- Ir2HfSi (Pnma, orthorhombic): r²SCAN density 16.01 g/cc, cohesion energy 7.31 eV/atom, DOS at the Fermi level 0.54 per eV per atom
- Ca2Cu3O5 (Cmmm, orthorhombic): r2SCAN+rVV10 calculated energy band gap 0.66 eV
- Sc2NiP (Amm2), (001) surface: the study of adsorption in HSE06 (starting from r2SCAN's structures) H adsorption energy (HSE06) -0.881 eV, CO adsorption energy (HSE06) -1.77 eV, HSE06 adsorption energy of H relative to that of CO 0.89 eV
- KAlSiO4 (P31c): r2SCAN+rVV10 ΔHf -3.06 eV/atom [expt.: KAlSiO4 (kaliophilite): formation enthalpy = -2121.3 kJ/mol (298 K)]